Relaxed structures from a DFT study of interstitial O near the interface of SiO2 on Si(111)

They can include metastable forms and reference structures, such as a clean host or a free molecule. Learned potentials proposed many of the starting structures, and made any amorphous part.

A periodic cell (H6O86Si182), relaxed in HSE06:
274
Lattice="11.5491 0 0 0 13.3358 0 -0.2515 0.7446 30.4363" pbc="T T T"
Si 11.148 0.445 0.498
Si 9.545 3.653 0.516
O 0.991 12.976 0.505
Si 7.63 0.213 0.623
Si 1.974 3.433 0.743
Si 0.05 6.888 0.718
Si 3.81 6.879 0.736
Si 9.623 10.24 0.656
Si 5.651 10.309 0.697
Si 3.903 0.361 0.792
Si 5.699 3.571 0.816
Si 7.638 6.861 0.85
Si 1.993 10.126 0.761
Si 7.678 2.459 1.385
Si 11.437 2.559 1.431
Si 7.633 9.159 1.368
Si 1.922 5.702 1.472
Si 9.623 5.811 1.466
Si -0.008 9.122 1.479
Si 2.144 12.332 1.466
Si 5.759 12.5 1.5
Si 9.507 12.455 1.458
Si 5.705 5.777 1.576
Si 3.868 9.053 1.573
Si 3.844 2.475 1.749
Si 7.671 2.464 3.774
Si 11.484 2.482 3.803
Si 1.893 5.76 3.837
Si 9.605 5.785 3.823
Si 7.643 9.145 3.763
Si 11.502 9.124 3.829
Si 1.881 12.467 3.815
Si 9.567 12.473 3.811
Si 5.705 5.802 3.907
Si 3.815 9.123 3.901
Si 5.726 12.485 3.853
Si 3.815 2.468 4.036
Si 1.842 1.345 4.638
Si 9.573 1.358 4.601
Si 7.662 4.684 4.593
Si 11.508 4.681 4.637
Si 1.871 7.997 4.609
Si 5.748 8.032 4.649
Si 9.56 8.022 4.587
Si 3.798 11.364 4.638
Si 7.65 11.351 4.604
Si 11.494 11.356 4.592
Si 5.769 1.354 4.663
Si 3.796 4.702 4.716
Si 1.847 1.346 6.996
Si 5.747 1.35 7.006
Si 9.57 1.356 6.962
Si -0.047 4.691 6.985
Si 3.796 4.699 7.042
Si 7.659 4.693 6.952
Si 1.871 8.013 6.961
Si 5.739 8.033 6.998
Si 9.566 8.025 6.959
Si 7.652 11.35 6.964
Si 3.796 11.363 6.994
Si 11.488 11.359 6.952
Si 9.57 3.58 7.744
Si 1.854 10.238 7.737
Si 7.66 0.229 7.765
Si 11.472 0.232 7.774
Si 3.794 0.254 7.774
Si 1.863 3.573 7.777
Si 5.742 3.583 7.755
Si -0.056 6.918 7.754
Si 3.799 6.928 7.771
Si 7.651 6.91 7.772
Si 9.573 10.245 7.758
Si 5.725 10.257 7.771
Si 3.79 0.256 10.139
Si 1.863 3.581 10.122
Si 5.745 3.585 10.098
Si 9.566 3.59 10.093
Si -0.048 6.923 10.111
Si 3.794 6.921 10.115
Si 7.642 6.919 10.134
Si 1.843 10.233 10.092
Si 5.72 10.258 10.125
Si 9.57 10.253 10.123
Si 7.645 13.568 10.114
Si 11.464 13.57 10.131
Si -0.077 2.47 10.877
Si 3.812 2.504 10.88
Si 7.659 2.455 10.877
Si 1.874 5.803 10.903
Si 5.705 5.795 10.902
Si 9.579 5.814 10.882
Si -0.075 9.13 10.936
Si 3.777 9.146 10.868
Si 7.647 9.151 10.91
Si 1.849 12.45 10.872
Si 5.718 12.475 10.923
Si 9.539 12.465 10.95
Si -0.076 2.477 13.218
Si 3.822 2.534 13.225
Si 7.668 2.454 13.223
Si 9.59 5.823 13.227
Si 3.766 9.147 13.206
Si 1.834 12.436 13.216
Si 1.882 5.806 13.262
Si 5.692 5.788 13.26
Si -0.094 9.124 13.312
Si 7.647 9.158 13.269
Si 5.711 12.48 13.287
Si 9.508 12.478 13.321
Si 1.891 1.363 13.83
Si 7.667 4.688 13.922
Si 5.699 8.037 13.934
Si 5.72 1.396 14.01
Si -0.049 4.693 14.016
Si 1.87 8.025 14.038
Si 3.77 11.352 14.008
Si 9.577 1.379 14.102
Si 9.516 8.005 14.125
Si 11.431 11.364 14.057
Si 3.772 4.72 14.173
Si 7.593 11.347 14.173
Si 1.927 1.344 16.113
Si 7.686 4.656 16.233
Si 5.687 8.042 16.248
Si 5.712 1.411 16.352
Si -0.023 4.709 16.363
Si 1.875 8.033 16.389
Si 3.729 11.344 16.352
Si 11.362 11.362 16.414
Si 9.603 1.407 16.491
Si 9.472 7.943 16.52
Si 3.766 4.734 16.617
Si 7.541 11.33 16.591
Si 3.795 13.582 17.016
Si 1.81 3.448 17.143
Si 5.793 3.642 17.145
Si 7.439 6.788 17.141
Si 1.755 10.273 17.072
Si 0.065 13.622 17.052
Si 9.606 3.68 17.221
Si -0.043 6.924 17.161
Si 7.607 13.642 17.151
Si 3.846 7.055 17.293
Si 5.545 10.158 17.253
Si 9.476 10.161 17.305
H 3.743 13.615 18.496
O 0.536 0.461 18.631
O 1.521 2.992 18.719
O 6.897 6.467 18.688
O 1.631 10.307 18.701
O 7.426 0.531 18.773
O 6.128 3.879 18.751
O 9.704 3.92 18.858
O 4.125 7.458 18.893
O 5.227 9.862 18.864
O 9.519 9.953 18.952
Si 1.188 1.633 19.539
Si 0.154 6.828 19.494
Si 6.542 5.179 19.635
Si 4.518 8.747 19.834
H 1.193 5.849 19.884
O 10.239 6.279 20.023
O 0.586 8.294 20.094
Si 1.593 9.572 20.128
O 7.97 11.69 20.085
Si 8.014 13.295 20.146
Si 9.501 4.833 20.192
O 2.527 1.098 20.264
O 9.52 13.812 20.346
Si 8.884 10.393 20.372
O 7.91 4.922 20.452
O 3.12 9.205 20.499
O 5.285 5.383 20.648
O 0.117 1.909 20.71
O 5.504 8.529 21.12
O 7.957 9.269 21.061
O 1.096 10.666 21.194
Si 10.625 0.906 21.432
O 10.039 10.725 21.428
O 7.162 13.816 21.377
O 10.116 4.161 21.503
O 4.74 1.419 21.552
Si 3.143 1.475 21.7
O -0.175 12.908 21.935
Si 6.672 9.2 22.043
Si -0.131 11.297 22.009
O 2.666 2.962 22.136
Si 5.142 5.529 22.254
Si 6.018 0.913 22.383
O 10.007 1.793 22.644
O 1.33 6.825 22.61
O 6.273 10.669 22.595
O 6.574 6.136 22.659
O 3.885 6.451 22.726
O 2.636 13.781 22.848
Si 10.394 3.363 22.862
H 0.558 7.234 23.001
O 5.074 4.126 23.052
O 6.608 2.063 23.333
O 0.379 3.474 23.262
O 5.582 13.03 23.318
O 7.035 8.444 23.446
Si 1.943 3.4 23.524
O 0.019 10.834 23.534
Si 2.515 6.349 23.606
Si 6.022 11.603 23.886
Si 6.964 6.928 23.993
Si 5.956 3.298 24.117
O 9.616 4.032 24.092
O 2.425 4.815 24.07
Si 2.236 0.712 24.402
O 8.379 6.374 24.572
O 0.721 13.592 24.65
O 2.29 2.301 24.655
O 7.152 4.12 24.791
O 4.801 11.093 24.803
H 9.831 13.065 24.831
O 7.318 11.763 24.857
Si 8.583 4.814 25.021
O 2.364 7.156 25.011
Si 0.71 10.583 24.959
O 2.289 10.883 24.971
O 5.762 6.644 25.061
O 4.989 2.812 25.315
O 0.573 9.023 25.293
O 3.266 13.266 25.367
Si 3.527 11.686 25.597
Si 11.074 13.054 25.599
O -0.017 11.549 26.028
Si 1.458 7.938 26.095
Si 7.532 12.004 26.447
O 9.014 4.759 26.572
Si 5.68 6.236 26.633
O 7.537 13.571 26.823
Si 4.995 3.19 26.888
O 0.328 7.125 26.948
O 8.927 11.312 26.892
O 10.904 13.972 26.902
O 5.65 4.668 27.002
O 7.014 6.918 27.193
O 2.445 8.59 27.202
O 3.757 11.473 27.187
O 4.333 6.806 27.276
O 6.356 11.306 27.276
O 3.525 3.17 27.535
O 10.879 3.232 27.549
O 5.853 2.091 27.689
O 8.39 2.521 27.712
Si 9.378 3.78 27.806
O 10.612 9.361 27.774
Si 7.282 1.393 27.921
Si -0.196 1.741 27.968
Si 3.753 8.1 28.018
O 4.885 9.241 27.973
Si 5.013 10.845 27.999
O 1.403 1.729 28.092
O 9.46 7.045 28.096
Si 10.896 7.78 28.065
O 8.04 9.211 28.145
Si 9.283 10.25 28.053
Si 7.954 7.605 28.271
Si 2.626 2.566 28.727
O 9.266 4.433 29.291
O 7.333 0.798 29.419
O 10.577 1.4 29.35
O 9.436 11.046 29.447
O 0.009 7.613 29.521
O 3.412 7.721 29.538
O 5.074 11.308 29.535
O 3.492 1.531 29.633
O 2.018 3.812 29.589
O 7.289 7.262 29.683
H 1.769 10.885 29.706
H 5.286 4.338 29.772

A periodic cell (H6O86Si182, charge -2), relaxed in HSE06:
274
Lattice="11.5491 0 0 0 13.3358 0 -0.2515 0.7446 30.4363" pbc="T T T"
Si 11.369 0.275 0.328
Si 9.634 3.562 0.474
Si 7.61 0.181 0.621
Si 3.672 0.373 0.75
Si 0.034 6.903 0.741
Si 9.58 10.244 0.687
Si 5.598 10.331 0.718
Si 1.959 3.457 0.756
Si 5.703 3.567 0.827
Si 3.777 6.939 0.757
Si 1.869 10.325 0.774
Si 7.636 6.843 0.858
Si 7.703 2.449 1.345
Si 11.502 2.41 1.402
Si 9.627 5.751 1.442
Si 7.589 9.154 1.367
Si 9.578 12.478 1.391
Si 5.629 12.555 1.447
Si 1.909 5.72 1.48
Si 11.511 9.141 1.484
Si 3.746 9.152 1.547
Si 1.737 12.56 1.476
Si 5.679 5.791 1.57
Si 3.832 2.479 1.732
Si 7.687 2.457 3.741
Si -0.031 2.469 3.775
Si 1.894 5.772 3.84
Si 9.614 5.782 3.803
Si 11.496 9.139 3.832
Si 7.637 9.151 3.757
Si 1.905 12.473 3.816
Si 5.708 12.492 3.811
Si 9.596 12.475 3.756
Si 5.711 5.806 3.901
Si 3.8 9.145 3.884
Si 3.814 2.47 4.022
Si 5.776 1.357 4.638
Si 9.596 1.354 4.572
Si -0.035 4.668 4.621
Si 7.671 4.677 4.572
Si 1.867 8.008 4.609
Si 5.735 8.043 4.629
Si 9.559 8.021 4.575
Si -0.037 11.374 4.59
Si 7.657 11.376 4.555
Si 1.855 1.338 4.654
Si 3.8 4.704 4.706
Si 3.802 11.375 4.651
Si 9.578 1.354 6.938
Si 7.664 4.691 6.935
Si 9.564 8.024 6.948
Si 7.654 11.357 6.927
Si 11.49 11.36 6.946
Si 1.859 1.349 7.003
Si 5.754 1.35 6.985
Si -0.042 4.691 6.97
Si 3.801 4.701 7.033
Si 1.872 8.018 6.959
Si 5.736 8.038 6.982
Si 3.808 11.361 6.999
Si 7.668 0.23 7.749
Si 5.747 3.581 7.743
Si 9.575 3.576 7.731
Si -0.055 6.917 7.746
Si 1.859 10.242 7.737
Si 9.57 10.248 7.744
Si 11.478 0.234 7.769
Si 3.806 0.254 7.773
Si 1.868 3.577 7.777
Si 3.801 6.93 7.766
Si 7.649 6.908 7.758
Si 5.738 10.259 7.767
Si 3.8 0.255 10.138
Si 1.869 3.583 10.121
Si 5.75 3.583 10.088
Si 9.572 3.587 10.082
Si -0.044 6.921 10.105
Si 3.8 6.921 10.11
Si 7.645 6.916 10.125
Si 1.849 10.233 10.089
Si 5.734 10.256 10.121
Si 9.571 10.252 10.111
Si -0.08 13.57 10.126
Si 7.652 13.566 10.1
Si -0.072 2.47 10.875
Si 3.818 2.504 10.879
Si 7.665 2.452 10.871
Si 1.879 5.805 10.904
Si 5.709 5.793 10.9
Si 9.583 5.811 10.878
Si -0.072 9.13 10.93
Si 3.786 9.147 10.865
Si 7.655 9.146 10.912
Si 1.855 12.449 10.87
Si 5.728 12.473 10.922
Si 9.544 12.464 10.945
Si -0.07 2.475 13.217
Si 3.83 2.533 13.225
Si 7.675 2.45 13.219
Si 9.598 5.819 13.226
Si 3.776 9.145 13.204
Si 1.84 12.434 13.215
Si 1.89 5.804 13.264
Si 5.699 5.784 13.26
Si -0.088 9.121 13.307
Si 7.655 9.152 13.271
Si 5.721 12.478 13.285
Si 9.514 12.475 13.317
Si 1.897 1.36 13.832
Si 7.674 4.684 13.924
Si 5.705 8.033 13.94
Si 5.728 1.394 14.014
Si -0.04 4.689 14.023
Si 1.878 8.024 14.04
Si 3.778 11.351 14.01
Si 9.582 1.375 14.104
Si 9.525 8 14.129
Si -0.113 11.359 14.056
Si 3.779 4.717 14.18
Si 7.6 11.342 14.175
Si 1.932 1.337 16.114
Si 7.694 4.652 16.236
Si 5.695 8.035 16.256
Si 5.72 1.408 16.357
Si -0.009 4.7 16.373
Si 1.886 8.03 16.392
Si 3.739 11.341 16.354
Si 11.366 11.352 16.414
Si 9.608 1.402 16.495
Si 9.483 7.937 16.525
Si 3.773 4.728 16.629
Si 7.547 11.323 16.593
Si 3.8 13.58 17.023
Si 7.451 6.782 17.148
Si 1.764 10.271 17.073
Si 0.069 13.612 17.052
Si 1.82 3.431 17.162
Si 5.804 3.639 17.155
Si 9.615 3.675 17.226
Si -0.03 6.918 17.169
Si 7.612 13.633 17.16
Si 3.854 7.052 17.307
Si 5.552 10.152 17.261
Si 9.48 10.155 17.315
H 3.741 13.62 18.503
O 0.539 13.771 18.631
O 1.544 2.954 18.735
O 6.914 6.462 18.697
O 1.648 10.308 18.702
O 7.425 0.512 18.781
O 6.145 3.877 18.76
O 9.718 3.919 18.86
O 4.131 7.461 18.906
O 5.234 9.86 18.873
O 9.513 9.951 18.962
Si 0.167 6.832 19.503
Si 1.184 1.599 19.557
Si 6.56 5.176 19.649
H 1.207 5.857 19.903
Si 4.528 8.748 19.851
O 10.25 6.281 20.021
O 0.594 8.302 20.093
Si 1.601 9.583 20.135
O 7.945 11.669 20.1
Si 9.523 4.828 20.2
Si 7.996 13.276 20.163
O 2.495 1.035 20.306
Si 8.879 10.385 20.388
O 9.508 13.774 20.362
O 7.931 4.916 20.458
O 3.127 9.214 20.508
O 0.089 1.89 20.697
O 5.306 5.385 20.658
O 5.515 8.529 21.132
O 7.972 9.248 21.079
O 1.091 10.683 21.184
Si 10.606 0.896 21.446
O 10.04 10.735 21.428
O 7.136 13.815 21.377
O 10.156 4.158 21.498
O 4.701 1.352 21.582
Si 3.106 1.422 21.749
Si -0.13 11.3 22.027
O -0.182 12.911 21.965
O 2.665 2.931 22.137
Si 6.688 9.18 22.071
Si 5.164 5.525 22.271
Si 5.998 0.888 22.408
O 9.971 1.797 22.631
O 1.355 6.889 22.629
O 6.298 10.65 22.618
O 6.596 6.132 22.668
O 3.904 6.451 22.73
Si 10.4 3.355 22.87
O 2.564 13.762 22.909
H 0.627 7.348 23.049
O 5.093 4.118 23.051
O 6.582 2.044 23.347
O 0.388 3.403 23.256
O 5.589 12.995 23.333
Si 1.951 3.376 23.532
O 7.05 8.42 23.467
O 0.028 10.807 23.533
Si 2.532 6.354 23.612
Si 6.04 11.578 23.918
O 2.408 4.813 24.023
Si 6.986 6.899 24.024
Si 5.968 3.299 24.139
O 9.639 4.059 24.074
Si 2.225 0.714 24.49
O 8.399 6.358 24.603
O 2.334 2.309 24.671
O 7.193 4.104 24.769
O 4.811 11.061 24.814
O 0.729 13.613 24.831
O 2.296 10.906 24.947
O 7.335 11.754 24.877
O 2.394 7.121 25.033
Si 0.723 10.571 24.965
H 9.869 13.098 24.972
Si 8.621 4.794 25.067
O 5.773 6.608 25.074
O 4.991 2.858 25.335
O 0.627 8.997 25.265
O 3.316 13.262 25.383
Si 3.54 11.676 25.607
Si 11.083 13.04 25.791
O -0.016 11.485 26.049
Si 1.488 7.924 26.109
Si 7.549 12.018 26.472
O 9.079 4.713 26.59
Si 5.724 6.215 26.661
O 7.551 13.585 26.825
Si 5.016 3.208 26.923
O 8.933 11.309 26.91
O 5.764 4.651 27.024
O 0.351 7.138 26.968
O 7.047 6.943 27.178
O 2.493 8.576 27.194
O 3.757 11.434 27.189
O 10.886 13.785 27.168
O 4.372 6.773 27.31
O 6.355 11.324 27.28
O 10.811 2.998 27.489
O 3.574 3.344 27.583
O 5.758 1.997 27.673
O 8.199 2.626 27.741
O 1.406 1.996 27.844
Si 9.419 3.673 27.832
O 10.623 9.365 27.779
Si 7.231 1.391 27.938
Si 3.791 8.084 28.029
O 4.926 9.221 27.953
Si 5.025 10.83 28.005
O 9.479 7.054 28.107
Si 10.912 7.787 28.086
O 8.049 9.212 28.147
Si 9.294 10.251 28.075
Si -0.158 1.567 28.273
Si 7.974 7.606 28.283
Si 2.57 2.679 28.667
O 9.324 4.472 29.266
O 7.273 0.755 29.417
O 10.245 1.841 29.529
O 0.022 7.635 29.542
O 3.429 7.744 29.548
O 9.422 11.023 29.475
O 5.066 11.28 29.538
O 0.504 13.807 29.512
O 3.381 1.609 29.606
O 1.998 3.91 29.594
O 7.286 7.265 29.682
H 1.659 10.982 29.724
H 5.28 4.353 29.785

A periodic cell (H6O86Si182, charge +1, net moment 1 μB), relaxed in HSE06:
274
Lattice="11.5491 0 0 0 13.3358 0 -0.2515 0.7446 30.4363" pbc="T T T"
Si 11.146 0.444 0.491
Si 9.544 3.654 0.509
O 0.986 12.969 0.507
Si 7.628 0.212 0.617
Si 1.974 3.43 0.735
Si 0.05 6.887 0.713
Si 3.809 6.876 0.73
Si 9.625 10.241 0.651
Si 5.65 10.309 0.691
Si 3.899 0.361 0.783
Si 5.7 3.571 0.81
Si 7.637 6.861 0.845
Si 1.997 10.123 0.755
Si 7.68 2.459 1.38
Si 11.438 2.559 1.424
Si 7.636 9.161 1.365
Si 1.925 5.7 1.47
Si 9.625 5.812 1.462
Si -0.004 9.123 1.475
Si 2.145 12.329 1.459
Si 5.757 12.502 1.496
Si 9.505 12.456 1.454
Si 5.707 5.776 1.572
Si 3.871 9.051 1.569
Si 3.847 2.476 1.743
Si 7.67 2.463 3.767
Si 11.483 2.481 3.795
Si 1.892 5.758 3.831
Si 9.605 5.784 3.817
Si 7.643 9.144 3.757
Si 11.502 9.122 3.823
Si 1.884 12.464 3.81
Si 5.726 12.484 3.848
Si 9.567 12.472 3.805
Si 5.705 5.801 3.902
Si 3.816 9.121 3.895
Si 3.814 2.467 4.029
Si 1.844 1.344 4.633
Si 9.575 1.358 4.598
Si -0.038 4.679 4.634
Si 7.665 4.683 4.59
Si 1.875 7.996 4.607
Si 5.752 8.032 4.647
Si 9.563 8.023 4.585
Si 3.801 11.363 4.637
Si 7.653 11.351 4.601
Si 11.498 11.356 4.589
Si 5.772 1.354 4.659
Si 3.799 4.702 4.714
Si 7.659 4.692 6.947
Si 11.487 11.358 6.946
Si 1.846 1.345 6.99
Si 5.746 1.349 7
Si 9.569 1.355 6.957
Si -0.047 4.689 6.98
Si 3.796 4.698 7.038
Si 1.871 8.011 6.957
Si 5.74 8.032 6.994
Si 9.565 8.024 6.955
Si 7.651 11.348 6.959
Si 3.796 11.361 6.991
Si 9.573 3.58 7.744
Si 1.857 10.238 7.738
Si 7.662 0.229 7.764
Si 11.474 0.232 7.773
Si 3.796 0.253 7.772
Si 1.866 3.572 7.777
Si 5.745 3.582 7.754
Si -0.053 6.918 7.753
Si 3.802 6.928 7.771
Si 7.654 6.909 7.773
Si 9.575 10.245 7.758
Si 5.728 10.257 7.772
Si 3.788 0.254 10.136
Si 1.862 3.579 10.12
Si 5.744 3.584 10.095
Si 9.565 3.588 10.09
Si -0.049 6.922 10.109
Si 3.794 6.92 10.112
Si 7.641 6.918 10.133
Si 1.841 10.232 10.09
Si 5.72 10.257 10.124
Si 9.569 10.252 10.12
Si 7.644 13.566 10.11
Si 11.462 13.569 10.128
Si -0.075 2.47 10.88
Si 3.815 2.504 10.882
Si 7.661 2.454 10.88
Si 1.878 5.804 10.905
Si 5.707 5.795 10.906
Si 9.582 5.814 10.884
Si -0.073 9.13 10.939
Si 3.78 9.147 10.87
Si 7.65 9.151 10.914
Si 1.851 12.449 10.875
Si 5.721 12.476 10.926
Si 9.542 12.465 10.953
Si -0.078 2.476 13.218
Si 3.821 2.535 13.225
Si 7.667 2.451 13.223
Si 9.589 5.822 13.227
Si 3.765 9.146 13.206
Si 1.831 12.435 13.217
Si 1.881 5.804 13.262
Si 5.69 5.786 13.261
Si -0.097 9.122 13.313
Si 7.646 9.158 13.271
Si 5.71 12.479 13.287
Si 9.504 12.477 13.322
Si 1.894 1.363 13.836
Si 7.671 4.688 13.927
Si 5.701 8.038 13.94
Si 5.723 1.397 14.018
Si -0.046 4.693 14.021
Si 1.873 8.026 14.045
Si 3.772 11.353 14.013
Si 9.58 1.379 14.11
Si 9.519 8.004 14.132
Si -0.116 11.364 14.064
Si 3.775 4.721 14.182
Si 7.595 11.347 14.182
Si 1.925 1.342 16.117
Si 7.684 4.653 16.235
Si 5.684 8.041 16.252
Si 5.707 1.411 16.357
Si -0.024 4.711 16.365
Si 1.87 8.032 16.392
Si 3.727 11.344 16.353
Si 11.356 11.36 16.418
Si 9.599 1.408 16.496
Si 9.471 7.938 16.524
Si 3.762 4.734 16.622
Si 7.539 11.331 16.598
Si 3.795 13.581 17.026
Si 1.756 10.275 17.08
Si 0.068 13.622 17.06
Si 1.81 3.447 17.152
Si 5.796 3.643 17.154
Si 9.61 3.684 17.232
Si 7.44 6.787 17.15
Si -0.041 6.923 17.174
Si 7.606 13.645 17.163
Si 3.848 7.059 17.304
Si 5.547 10.159 17.263
Si 9.477 10.157 17.315
H 3.743 13.613 18.506
O 0.538 0.461 18.635
O 1.517 2.991 18.722
O 6.897 6.466 18.692
O 1.631 10.31 18.704
O 7.421 0.536 18.779
O 6.133 3.88 18.755
O 9.706 3.926 18.863
O 4.125 7.463 18.898
O 5.223 9.865 18.868
O 9.522 9.941 18.956
Si 1.186 1.633 19.55
Si 0.155 6.832 19.511
Si 6.543 5.18 19.646
Si 4.517 8.751 19.845
H 1.194 5.854 19.898
O 10.235 6.287 20.024
O 0.583 8.302 20.097
Si 1.591 9.58 20.137
O 7.975 11.687 20.062
Si 9.503 4.838 20.202
Si 8.012 13.291 20.151
O 2.528 1.098 20.265
O 9.517 13.815 20.346
Si 8.884 10.391 20.375
O 7.912 4.923 20.458
O 3.117 9.211 20.502
O 5.282 5.384 20.649
O 0.111 1.91 20.712
O 5.504 8.533 21.124
O 7.955 9.271 21.062
O 1.093 10.678 21.194
Si 10.617 0.91 21.438
O 10.037 10.73 21.427
O 7.159 13.793 21.385
O 4.742 1.413 21.547
O 10.126 4.168 21.507
Si 3.146 1.473 21.703
O -0.182 12.913 21.941
Si 6.671 9.207 22.049
Si -0.135 11.303 22.015
O 2.669 2.96 22.136
Si 5.137 5.533 22.258
Si 6.016 0.909 22.387
O 9.994 1.8 22.643
O 1.318 6.823 22.613
O 6.272 10.678 22.592
O 6.568 6.146 22.656
O 3.876 6.453 22.721
O 2.637 13.778 22.849
Si 10.397 3.366 22.868
H 0.552 7.239 23.009
O 5.073 4.13 23.054
O 6.612 2.068 23.323
O 0.382 3.457 23.264
O 5.577 13.036 23.331
Si 1.947 3.396 23.526
O 7.032 8.452 23.451
O 0.015 10.834 23.536
Si 2.508 6.348 23.605
Si 6.02 11.604 23.89
Si 6.961 6.933 23.994
Si 5.96 3.299 24.114
O 9.624 4.043 24.095
O 2.421 4.814 24.067
Si 2.239 0.71 24.403
O 8.377 6.38 24.571
O 0.721 13.594 24.649
O 2.299 2.299 24.656
O 7.156 4.122 24.785
O 4.801 11.087 24.804
H 9.832 13.063 24.825
O 7.318 11.761 24.857
Si 8.583 4.821 25.019
O 2.361 7.156 25.009
Si 0.708 10.582 24.961
O 2.287 10.879 24.969
O 5.759 6.645 25.06
O 4.996 2.807 25.312
O 0.568 9.022 25.295
O 3.265 13.261 25.369
Si 3.525 11.681 25.596
Si 11.073 13.055 25.594
O -0.017 11.551 26.029
Si 1.456 7.938 26.093
Si 7.532 12.003 26.445
O 9.011 4.763 26.572
Si 5.678 6.235 26.631
O 7.537 13.571 26.821
Si 4.997 3.189 26.882
O 0.329 7.123 26.949
O 8.927 11.312 26.891
O 10.898 13.975 26.896
O 5.651 4.667 26.999
O 7.012 6.92 27.193
O 2.444 8.59 27.2
O 3.755 11.468 27.187
O 4.331 6.804 27.277
O 6.356 11.306 27.277
O 3.525 3.169 27.528
O 10.879 3.236 27.549
O 5.852 2.092 27.691
O 8.391 2.522 27.714
Si 9.376 3.782 27.801
O 10.613 9.361 27.775
Si 7.281 1.394 27.916
Si -0.199 1.742 27.961
Si 3.751 8.099 28.014
O 4.886 9.238 27.98
Si 5.013 10.844 27.995
O 1.4 1.729 28.09
O 9.46 7.044 28.098
Si 10.896 7.779 28.061
Si 9.284 10.25 28.05
O 8.04 9.213 28.15
Si 7.954 7.605 28.268
Si 2.625 2.566 28.717
O 10.577 1.399 29.346
O 9.264 4.435 29.289
O 7.333 0.798 29.417
O 9.439 11.047 29.446
O 0.009 7.612 29.52
O 3.408 7.718 29.536
O 5.073 11.31 29.534
O 3.49 1.532 29.628
O 2.021 3.812 29.585
O 7.288 7.26 29.682
H 1.77 10.881 29.701
H 5.287 4.339 29.767
